DFT results

r2SCAN+U gives SrFeO₂Cl [C2/m] an effective hole mass parallel to b of 17 m_e and a mh* (∥ a) of 20 m_e.

DFT (r2SCAN) gives AcGeSbO6 [P-31c] a ΔE(VB1–VB2) of 0.00 eV.

DFT (r2SCAN) predicts that RuRhGaSn [F4̄3m] has a DOS at EF with SOC of 0.37 per eV per atom.

DFT (r2SCAN) predicts that MgNi₃N [Pm3̄m] has a L* value of 68, a CIELAB a* of 9, a CIELAB yellow-blue coordinate b* of -10 and a chroma C* of 13.